Task: estimate the B3LYP-D4/C-PCM result for the aqueous cleavage of the Ge-Ge bond of Ge(GeH3)(OH)2-GeH3 (a cluster model of germanium) by water (helped by F⁻) (3 more waters included explicitly, 1 mol dm⁻³ etchant, proceeds directly with no adduct) (remark: this method missed its lab check; ωB97M-V's barriers for Ge and SiGe are far above those from measured etch rates).
Answer: ΔG at 25 °C from the lower to the upper of the two points defining the ωB97M-V barrier 117.7 kJ/mol

Task: estimate the B3LYP-D4/C-PCM result for the aqueous oxidation of the Si-C bond of Si(OH)3-CH3 (a cluster model of a low-k organosilicate) by H2O2 with F⁻ (multi-step oxidation pathway, 3 extra explicit waters, 1 mol L⁻¹ pre-associated etchant) (remark: this method missed its lab check).
Answer: ΔG at 25 °C from the lower to the upper of the two points defining the ωB97M-V barrier 142.4 kJ/mol